DFT results

| compound | space group | case | theory | mean outward NN displacement Δr around the defect [Å] | maximum atomic displacement in the host lattice [Å] |
|---|---|---|---|---|---|
| monoclinic SnSi$_7$C$_8$ | Pm, no. 6 | V$_\text{C}^{0}$ defect (site 6 of 8), supercell of 32 atoms | DFT-PBEsol | 0.004 | 0.129 |
| monoclinic TiSi$_3$O$_8$ | P2/m, no. 10 | V$_\text{Ti}^{0}$ defect, supercell of 48 atoms | DFT-PBEsol | 0.069 | 0.274 |
| HfVO4 | P21 | neutral O vacancy (site 1 of 4), 24-atom cell | DFT-r2SCAN | 0.121 | 0.378 |
| monoclinic BaNb$_3$O$_6$ | Cm, no. 8 | V$_\text{O}^{0}$ defect, supercell of 30 atoms | DFT-PBEsol | 0.023 | 0.157 |
| PtZnGa2Al2 | R3m | neutral Ga vacancy (4-fold site), 24-atom cell | DFT-PBEsol | -0.085 | 0.233 |
| hexagonal Laves phase ZrOs$_2$ | - | V$_\text{Os}^{0}$ defect (6-fold site), supercell of 36 atoms | DFT-PBE | -0.048 | 0.049 |
| orthorhombic In$_3$P$_2$As | Imm2, no. 44 | As$_\text{P}^{0}$ defect, supercell of 30 atoms | DFT-PBEsol | 0.063 | 0.067 |
| cadmium(II) telluride | - | V$_\text{Cd}^{0}$ defect, supercell of 32 atoms | DFT-r2SCAN | -0.238 | 0.238 |
| trigonal Cd$_2$SSe | P3m1, no. 156 | V$_\text{Se}^{0}$ defect, supercell of 36 atoms | DFT-PBEsol | -0.289 | 0.719 |
| rhombohedral GeSiC$_2$ | R3m, no. 160 | V$_\text{C}^{0}$ defect (next to 3 Ge and 1 Si), supercell of 28 atoms | DFT-PBE | -0.064 | 0.111 |
| A15 Nb3Sn | Pm-3n | neutral Sn vacancy, 32-atom cell | DFT-PBEsol | -0.041 | 0.042 |
| monoclinic Cu$_2$InAlO$_4$ | P2/m, no. 10 | V$_\text{O}^{0}$ defect (next to 1 Al and 1 Cu), biaxially strained by -0.8% in the (001) plane ({0001} in hexagonal notation), cell of 32 atoms | DFT-PBE | -0.026 | 0.436 |
| wurtzite aluminium arsenide | P6$_3$mc, no. 186 | V$_\text{As}^{0}$ defect, supercell of 36 atoms | DFT-PBEsol | -0.282 | 0.451 |
| hexagonal perovskite rubidium nickel trichloride | - | V$_\text{Rb}^{0}$ defect, supercell of 30 atoms | DFT-PBE | 0.045 | 0.082 |
| Hf2S2TeSe | P3m1 | neutral Se-on-Te antisite (site 1 of 2), 36-atom cell | PBE+D3(BJ) | -0.050 | 0.053 |
| tetragonal LaSbTe | P4/nmm, no. 129 | V$_\text{La}^{0}$ defect, supercell of 24 atoms | DFT-PBEsol | -0.019 | 0.082 |
| tetragonal Mg$_2$SnSiN$_4$ | I-4, no. 82 | Mg$_\text{Sn}^{0}$ defect, supercell of 32 atoms | DFT-PBEsol | 0.022 | 0.053 |
| silver subfluoride (Ag$_2$F) | - | V$_\text{Ag}^{0}$ defect, supercell of 27 atoms | DFT-PBEsol | 0.035 | 0.071 |
| Hf2NbMoN4 | P-6m2 | neutral Mo-on-Hf antisite, 32-atom cell | DFT-PBEsol | -0.024 | 0.065 |
| tetragonal MgZn$_3$O$_4$ | I-42m, no. 121 | V$_\text{O}^{0}$ defect, supercell of 32 atoms | DFT-PBE | -0.132 | 0.275 |
| tetragonal disilver oxide | P4$_2$/nnm, no. 134 | V$_\text{O}^{0}$ defect, 24-atom simulation cell, +1.5% equibiaxial strain parallel to (001) | DFT-PBEsol | -0.356 | 0.358 |
| ScInN2 | Pmm2 | neutral In-on-Sc antisite (site 3 of 3), 24-atom cell | DFT-r2SCAN | 0.036 | 0.052 |
| trigonal InGa$_5$N$_6$ | P3m1, no. 156 | V$_\text{Ga}^{0}$ defect (site 5 of 5), supercell of 36 atoms | DFT-PBE | 0.268 | 0.283 |
| stannite copper cobalt tin sulphide | - | V$_\text{Sn}^{0}$ defect, supercell of 32 atoms | DFT-PBEsol | 0.017 | 0.085 |